| crystal | symmetry | system | experimental value | theory | result |
|---|---|---|---|---|---|
| KLaTi2O6 | I-42m | +1.6% biaxial strain in the (001) plane | - | GGA-PBE | cell parameter a 5.620 Å; unit-cell parameter c 7.846 Å; mass density 4.954 g/cc; average nearest-neighbor distance 2.110 Å; shortest O–neighbor distance in the first coordination shell 1.962 Å; largest O–ligand distance in the first coordination shell 2.007 Å |
| 8H-zinc monosulfide | - | at a pressure of 8 GPa | ZnS (8H, P63mc) at ambient pressure: a = 3.82, c = 24.96 Å; ZnS (wurtzite 2H, P63mc) at ambient pressure: density = 4.09 g/cm³ (X-ray density) | GGA-PBEsol | cell parameter a 3.682 Å; unit-cell parameter c 24.10 Å; mass density 4.574 g/cc; average nearest-neighbor distance 2.256 Å; shortest S–neighbor distance in the first coordination shell 2.254 Å; largest S–ligand distance in the first coordination shell 2.260 Å |
| Hg₂BiCl | R3m, #160 | - | - | GGA-PBE | cell parameter a 4.977 Å; unit-cell parameter c 21.46 Å; mass density 6.987 g/cc; average nearest-neighbor distance 2.889 Å |
| SiSn | Fmmm | - | - | GGA-PBEsol | cell parameter a 4.131 Å; lattice constant b 9.953 Å; unit-cell parameter c 10.99 Å; mass density 4.316 g/cc; average nearest-neighbor distance 2.513 Å; shortest Sn–neighbor distance in the first coordination shell 2.615 Å |
| RuRhAl2 | P2/m | - | - | r²SCAN | cell parameter a 5.156 Å; lattice constant b 4.214 Å; unit-cell parameter c 7.289 Å; mass density 8.114 g/cc; average nearest-neighbor distance 2.555 Å; cell angle beta (conventional cell) 90.08 degrees |
| ordered W₀.₅Mo₀.₅S₂ | P-6m2, #187 | +1% biaxial strain parallel to (0001) | - | PBE+D3(BJ) | cell parameter a 3.182 Å; unit-cell parameter c 12.06 Å; mass density 6.404 g/cc; average nearest-neighbor distance 2.410 Å; shortest W–neighbor distance in the first coordination shell 2.413 Å; largest W–ligand distance in the first coordination shell 2.413 Å |
| VFeCoZn | P-43m, #215 | - | - | GGA-PBE | cell parameter a 5.709 Å |
| LiEr₄Fe | F-43m, #216 | - | - | GGA-PBE | cell parameter a 13.35 Å |
| WVS₂Se₂ | P-6m2, #187 | -1% uniaxial strain parallel to [1-100] | - | PBE+D3(BJ) | cell parameter a 3.194 Å; unit-cell parameter c 12.12 Å; mass density 7.038 g/cc; average nearest-neighbor distance 2.435 Å; shortest S–neighbor distance in the first coordination shell 2.352 Å; largest S–ligand distance in the first coordination shell 2.360 Å |
| Ba2TiSnO6 | P4/mmm | - | - | r²SCAN | cell parameter a 4.074 Å; unit-cell parameter c 8.114 Å; mass density 6.623 g/cc; average nearest-neighbor distance 2.172 Å |
| CuNi₂O₃ | I4/mmm, #139 | - | - | GGA-PBE | cell parameter a 2.930 Å; unit-cell parameter c 13.20 Å; mass density 6.707 g/cc; average nearest-neighbor distance 2.063 Å |
| ScPb₂TaO₆ | Pmm2, #25 | - | - | GGA-PBEsol | cell parameter a 4.012 Å; lattice constant b 8.116 Å; unit-cell parameter c 4.168 Å; mass density 9.009 g/cc; average nearest-neighbor distance 2.049 Å; shortest Sc–neighbor distance in the first coordination shell 1.989 Å |
| Y2Sc2InN5 | C2/m | - | - | r²SCAN | cell parameter a 11.07 Å; lattice constant b 3.342 Å; unit-cell parameter c 8.124 Å; mass density 5.771 g/cc; average nearest-neighbor distance 2.287 Å; cell angle beta (conventional cell) 119.9 degrees |
| MnFePtNi | Pmmm, #47 | - | - | GGA-PBE | cell parameter a 3.657 Å; lattice constant b 3.781 Å; unit-cell parameter c 3.795 Å; mass density 11.54 g/cc; average nearest-neighbor distance 2.630 Å |
| GeSiCSn | Pmn2₁, #31 | -1.5% uniaxial strain parallel to [100] | - | GGA-PBEsol | cell parameter a 3.053 Å; lattice constant b 8.579 Å; unit-cell parameter c 5.079 Å; mass density 5.778 g/cc; average nearest-neighbor distance 2.139 Å; shortest Si–neighbor distance in the first coordination shell 1.861 Å |
| MgZn2S2Se | P3m1 | -1.5% biaxial strain in the (0001) plane | - | GGA-PBE | cell parameter a 3.920 Å; unit-cell parameter c 9.837 Å; mass density 3.782 g/cc; average nearest-neighbor distance 2.390 Å; shortest Mg–neighbor distance in the first coordination shell 2.423 Å; largest Mg–ligand distance in the first coordination shell 2.470 Å |